Calculated properties

At the HSE06 level, a Fe atom occupying a Hf lattice site (FeHf) in monoclinic hafnia (P21/c) (charge -1, spin 5/2, about C1 symmetry, nucleus: O with 3 Hf at 2.11 to 2.19 Å and 1 Fe at 2.30 Å, 2.3 Å from the atom with the most spin) shows an isotropic ¹⁷O hyperfine coupling a of -6.73 MHz, an axial ¹⁷O hyperfine coupling b (A∥ = a + 2b) of -1.88 MHz, a quadrupole coupling eQVzz/h of ¹⁷O of -1.07 MHz, a field-gradient asymmetry η of 0.43, a net spin on the atom (in its Voronoi cell) of 0.046 electrons and a net s spin on the atom (in its PAW sphere) of 0.004 electrons.

According to HSE06, an Al monovacancy (VAl) in sapphire (aluminum oxide) (charge 0, spin 3/2, about C3 symmetry, nucleus: O with 4 Al at 1.86 to 2.08 Å, 2.29 Å from the atom with the most spin, mean of 3 alike) (remark: the ground state is unsure) has an isotropic ¹⁷O hyperfine coupling a of -11.3 MHz, an axial ¹⁷O hyperfine coupling b (A∥ = a + 2b) of -8.25 MHz, a quadrupole coupling eQVzz/h of ¹⁷O of 3.44 MHz, a field-gradient asymmetry η of 0.72, a net spin on the atom (in its Voronoi cell) of 0.141 electrons and a net s spin on the atom (in its PAW sphere) of 0.005 electrons.

According to HSE06, interstitial Fe in α-quartz SiO2 (P3221) (charge +2, spin 2, about C1 symmetry, nucleus: O with 2 Si at 1.64 to 1.68 Å and 1 Fe at 2.31 Å, 2.31 Å from the atom with the most spin) has an isotropic ¹⁷O hyperfine coupling a of -8.54 MHz, an axial ¹⁷O hyperfine coupling b (A∥ = a + 2b) of -1.64 MHz, a net spin on the atom (in its Voronoi cell) of 0.027 electrons, a net s spin on the atom (in its PAW sphere) of 0.004 electrons and a net p spin on the atom (in its PAW sphere) of 0.018 electrons.

At the HSE06 level, a La atom occupying a Zr lattice site (LaZr) in monoclinic zirconium dioxide (P21/c) (charge +2, spin 3/2, about C1 symmetry, nucleus: O with 3 Zr at 2.16 to 2.30 Å and 1 O at 2.39 Å, with the most spin) (remark: a lower, rearranged state exists) shows an isotropic ¹⁷O hyperfine coupling a of -14.7 MHz, an axial ¹⁷O hyperfine coupling b (A∥ = a + 2b) of -40.6 MHz, a quadrupole coupling eQVzz/h of ¹⁷O of -14.4 MHz, a field-gradient asymmetry η of 0.17, a net spin on the atom (in its Voronoi cell) of 0.824 electrons and a net s spin on the atom (in its PAW sphere) of 0.012 electrons.

At the PBEsol on HSE06 geometries level, a C–vacancy defect pair (CO–VO) in monoclinic HZO (HfZrO4) (Pc) (polar orthorhombic phase, Hf and Zr in alternate (001) planes, charge -1, spin 1/2, on the O site with 1 Hf and 2 Zr at a mean 2.11 Å and the O site with 2 Hf and 2 Zr at a mean 2.19 Å, about C1 symmetry, nucleus: O with 2 Zr at 2.06 to 2.13 Å and 1 Hf at 2.14 Å, 2.13 Å from the atom with the most spin) (remark: this charge is never the stable one) shows an isotropic ¹⁷O hyperfine coupling a of -5.25 MHz, an axial ¹⁷O hyperfine coupling b (A∥ = a + 2b) of -2.55 MHz, a quadrupole coupling eQVzz/h of ¹⁷O of 0.92 MHz and a net spin on the atom (in its Voronoi cell) of 0.040 electrons.

According to DD-PBE0 on HSE06 geometries, N on O's site in hexagonal La2O3 (P-3m1) (charge 0, spin 1/2, on the O site with 6 La at a mean 2.73 Å, about D3d symmetry, nucleus: O with 4 La at 2.35 to 2.44 Å, 5.05 Å from the atom with the most spin, mean of 6 alike) has an isotropic ¹⁷O hyperfine coupling a of -1.43 MHz, an axial ¹⁷O hyperfine coupling b (A∥ = a + 2b) of -0.85 MHz, a quadrupole coupling eQVzz/h of ¹⁷O of -0.51 MHz and a net spin on the atom (in its Voronoi cell) of 0.004 electrons.

At the r²SCAN on HSE06 geometries level, a N–H defect pair (N_{O}–H_{i}) in bixbyite indium(III) oxide (charge +1, spin 1/2, about C1 symmetry, nucleus: O with 4 In at 2.15 to 2.23 Å, 2.82 Å from the atom with the most spin) (remark: this charge is never the stable one; in a test radical the isotropic part was over 25% off the all-electron value) shows an isotropic ¹⁷O hyperfine coupling a of -14.7 MHz and an axial ¹⁷O hyperfine coupling b (A∥ = a + 2b) of -9.19 MHz.

At the HSE06 level, Sb on Zn's site in wurtzite ZnO (P63mc) (charge +2, spin 1/2, about C3v symmetry, nucleus: O with 1 Sb at 1.99 Å and 3 Zn at 2.08 to 2.10 Å, 1.99 Å from the atom with the most spin, mean of 3 alike) (remark: this charge is never the stable one) shows an isotropic ¹⁷O hyperfine coupling a of -130 MHz, an axial ¹⁷O hyperfine coupling b (A∥ = a + 2b) of -25.3 MHz, a quadrupole coupling eQVzz/h of ¹⁷O of -3.83 MHz, a field-gradient asymmetry η of 0.14, a net spin on the atom (in its Voronoi cell) of 0.150 electrons and a net s spin on the atom (in its PAW sphere) of 0.015 electrons.

At the DD-PBE0 on HSE06 geometries level, an In monovacancy (VIn) in monoclinic IGZO (InGaZnO4) (P2/m) (Ga and Zn ordered in rows, charge -1, spin 1, on the In site with 6 O at a mean 2.19 Å, about C2h symmetry, nucleus: O with 1 Zn at 2.02 Å and 2 In at 2.23 Å, with the most spin, mean of 2 alike) (remark: this charge is never the stable one) shows an isotropic ¹⁷O hyperfine coupling a of -25.3 MHz, an axial ¹⁷O hyperfine coupling b (A∥ = a + 2b) of -66.6 MHz, a quadrupole coupling eQVzz/h of ¹⁷O of -14.6 MHz and a net spin on the atom (in its Voronoi cell) of 0.927 electrons.

According to HSE06, a Fe atom occupying a Ga lattice site (FeGa) in monoclinic gallium(III) oxide (charge +1, spin 2, on the Ga site with 6 O at a mean 2.00 Å, about C1 symmetry, nucleus: O with 3 Ga at 1.86 to 2.04 Å and 1 Fe at 2.16 Å, 2.16 Å from the atom with the most spin) (remark: the ground state is unsure) has an isotropic ¹⁷O hyperfine coupling a of -12.3 MHz, an axial ¹⁷O hyperfine coupling b (A∥ = a + 2b) of -4.05 MHz, a quadrupole coupling eQVzz/h of ¹⁷O of -2.36 MHz, a field-gradient asymmetry η of 0.41, a net spin on the atom (in its Voronoi cell) of 0.085 electrons and a net s spin on the atom (in its PAW sphere) of 0.006 electrons.